Computed values

Formula	Case	Method	Remark	VIE [eV]	Adiabatic IP [eV]	Electron affinity (vertical) [eV]	Adiabatic electron affinity (AEA) [eV]	VDE (anion) [eV]
gaseous YBr3	name: yttrium tribromide	PBE0-D3(BJ)//ωB97X-D3(BJ)	not checked against measurements	10.15	9.69	1.58	1.68	1.80